* HfNb2In (P4/mmm, tetragonal): r2SCAN small-sphere absorption in water over the 400–700 nm range 12 μm²/μm³, small-sphere absorption in water over the 700–1350 nm range 4.5 μm²/μm³
* CrMnIr6 (P4/mmm, tetragonal): r2SCAN plasma frequency 5.59 eV, root-mean-square Fermi velocity 4.58 ×10⁵ m/s, product of electrical resistivity ρ and carrier mean free path λ 8.17 ×10⁻¹⁶ Ω m², minimum plasma frequency 5.07 eV, maximum plasma energy ħω_p 5.82 eV, best-axis ρλ 7.55 ×10⁻¹⁶ Ω m²
* PdGaO2 (R-3m, rhombohedral): r2SCAN principal component of the electric field gradient at the gallium site 2.51 ×10²¹ V/m², gallium electric field gradient (EFG) asymmetry parameter 0.00, Ga quadrupolar coupling magnitude 10.4 MHz, highest zero-field quadrupole resonance frequency of the Ga nuclei 5.19 MHz, principal component of the electric field gradient at the oxygen site 4.69 ×10²¹ V/m², oxygen electric field gradient (EFG) asymmetry parameter 0.00
* Ni2PtSi2 (P4/mbm, tetragonal): r2SCAN maximum ρλ over the transport axes 38.4 ×10⁻¹⁶ Ω m²